First-principles data

According to GLLB-SC, Cl4 Ti1 [P2/c, #13] (with the lattice vectors of ZrCl₄) has a calculated band gap of 3.99 eV.

According to PBE, perovskite KTaO₃ (ε_biax = +2.4% in the (111) plane) has a calculated band gap of 1.97 eV. As measured, unstrained KTaO3 (perovskite, cubic, Pm-3m) has a band gap of 3.62 eV (286 K, second of two analyses, Faraday effect).